crystal	space group	system	method	remark	result
AlAuTi(110) slab	I4mm	8.3 Å film	rVV10+SOC	doubtful: it includes the strain energy of another functional's geometry	surface formation energy 1.59 J/m^2
HfTi3C2As2	P3m1	(11-20) surface, 6.4 Å film	PBEsol	-	surface formation energy 2.27 J/m^2
FeCo5	Cmmm	(010) surface, 15.8 Å film	HSE06	-	DOS within ~0.2 eV of E_F 0.351 states/eV per atom; highest spin moment of any atom 3.308 μ_B
SSb2W(110) slab	C2/m	12.5 Å film	r2SCAN+SOC	-	E_vac − E_CBM 4.58 eV
Pt2Sn3	P63/mmc	-	TM	-	DOS within ~0.4 eV of E_F 0.318 states/eV per atom
ordered In0.25Al0.75N	P21	P-for-N substitution (P_{N}) (site 1 of 4), 1 in 16	r2SCAN+D3(BJ)	doubtful: it includes the strain energy of another functional's geometry	substitution energy E_sub 2.97 eV
ordered Hf0.6Zr0.4S0.2Se1.8	P3m1	neutral Se-site vacancy (V_{Se}) (site 7 of 9), 45-atom cell	r2SCAN+D3(BJ)-ATM	doubtful	net magnetic moment of the simulation cell (spin only) 0.158 μ_B; highest spin moment of any atom 0.017 μ_B
ordered SrPd2Ge1.5Si0.5	P-4m2	Pt-for-Pd substitution (Pt_{Pd}) (site 3 of 3), 1 in 16	HSE06	doubtful: it includes the strain energy of another functional's geometry	substitution energy E_sub -0.50 eV
Y6CoBr10	P-1	-	HSE06	-	average volume per atom 32.2 Å³ per atom
ordered YSc0.5In0.5N2	R3m	Ti-for-In substitution (Ti_{In}), 1 in 4	PBEsol	-	substitution energy E_sub -3.23 eV
ordered In0.5Al0.5Se(010) slab	P-1	15.1 Å film	PBEsol	-	ionization potential (IP) 5.08 eV
Cd2MgSSe2	P3m1	-	HISS+SOC	-	conduction-band effective mass 0.23 m_e